ZrCl2 (Pnma)
functional: HSEsol
calculated direct band gap: 1.05 eV
mass per unit volume: 3.76 g cm⁻³
decomposition energy ΔE_d (compound minus competing phases): 59 meV per atom